Simulation summary

At the DFT (r2SCAN) level, Rh5Ir in P4/mmm shows a phonon-limited basal-plane resistivity at 300 K of 5.573 μΩ cm, a phonon-limited resistivity along the c axis at 300 K of 6.196 μΩ cm, a λ of 0.414 and an electron MFP at 300 K of 7.054 nm.
At the DFT-LDA level, AlWNbTi in No. 99 shows a density of electronic states g(E) within roughly 0.2 eV on either side of the Fermi level of 0.571 states/eV per atom and an average Fermi velocity of 2.700 10⁵ m/s.
According to DFT (PBEsol), NbNi2 in Immm has an enthalpy of formation of -0.3 eV/atom.
At the optB88-vdW level, CrTiNa2S4 in No. 10 (remark: doubtful: it includes the strain energy of another functional's geometry) shows an enthalpy of formation of -1.3 eV/atom.
According to PET-OMAD-S (machine-learned potential), LiCsS in No. 187 has a C44 of 12.00 GPa, a Poisson's ratio (Hill) of 0.302, a speed of sound (longitudinal, polycrystalline) of 3.315 km/s, a speed of sound (shear waves, polycrystal) of 1.766 km/s and a Debye temperature (elastic) of 197.8 K.
At the DFT (PBEsol) level, Sr2IrAuC in P4/mmm shows a compression modulus of 75 GPa.
At the PET-OMat-S (machine-learned potential) level, InCuPd2 in No. 139 (remark: without LO-TO splitting) shows a highest phonon wavenumber at q = 0 (without LO–TO splitting) of 193 cm⁻¹.
According to DFT (PBEsol), Cu3Pt2Co in No. 63 has an enthalpy of formation of 0.0 eV/atom.